Cu₃Si [P6₃/mmc] | r2SCAN | ρ: 7.78 g/cm^3 | ΔE vs. competing phases: 24 meV/atom | electronic DOS g(EF): 0.25 per eV per atom
MgIn2S4 [C2/m] | r2SCAN+rVV10 | ρ: 4.28 g/cm^3 | ΔE vs. competing phases: 49 meV/atom | crystal binding energy relative to isolated atoms: 3.77 eV/atom; vs observed: MgIn2S4 (spinel, Fd-3m): density 4.132 g/cm³ (X-ray density)
Ag₃Pd₂Sr [P6/mmm] | r2SCAN | ρ: 8.56 g/cm^3 | ΔE vs. competing phases: 8 meV/atom | crystal binding energy relative to isolated atoms: 3.44 eV/atom | electronic DOS g(EF): 0.29 per eV per atom
GaIr₁₇La₂₇ [P1] | r2SCAN | ρ: 9.72 g/cm^3 | ΔE vs. competing phases: 21 meV/atom | crystal binding energy relative to isolated atoms: 5.83 eV/atom | electronic DOS g(EF): 0.79 per eV per atom
PdSr₂Na [C2/m] | r2SCAN | ρ: 3.39 g/cm^3 | ΔE vs. competing phases: 19 meV/atom | crystal binding energy relative to isolated atoms: 2.52 eV/atom | electronic DOS g(EF): 0.58 per eV per atom
Hf2Nb2C3 [R-3m] | r2SCAN | ρ: 10.42 g/cm^3 | ΔE vs. competing phases: 9 meV/atom | electronic DOS g(EF): 0.24 per eV per atom
RuTi₃O₈ [Immm] | r2SCAN | ρ: 4.91 g/cm^3 | ΔE vs. competing phases: 46 meV/atom | crystal binding energy relative to isolated atoms: 6.34 eV/atom | electronic DOS g(EF): 0.05 per eV per atom
BeHgTe₂ [I-42d] | r2SCAN | ρ: 6.85 g/cm^3 | ΔE vs. competing phases: 19 meV/atom | crystal binding energy relative to isolated atoms: 2.51 eV/atom
Nb₂Mg₃O₈ [C2/m] | r2SCAN | ρ: 4.19 g/cm^3 | ΔE vs. competing phases: 47 meV/atom | crystal binding energy relative to isolated atoms: 6.08 eV/atom
SnBeNa₂S₄ [I-4] | r2SCAN | ρ: 2.79 g/cm^3 | ΔE vs. competing phases: 41 meV/atom | crystal binding energy relative to isolated atoms: 3.66 eV/atom
Al₄CuPd₂ [P4/mmm] | r2SCAN+rVV10 | ρ: 6.08 g/cm^3 | ΔE vs. competing phases: 39 meV/atom | crystal binding energy relative to isolated atoms: 4.59 eV/atom | electronic DOS g(EF): 0.28 per eV per atom
Rb₂PdI₆O₁₈ [R-3] | r2SCAN | ρ: 5.09 g/cm^3 | ΔE vs. competing phases: -37 meV/atom | crystal binding energy relative to isolated atoms: 2.95 eV/atom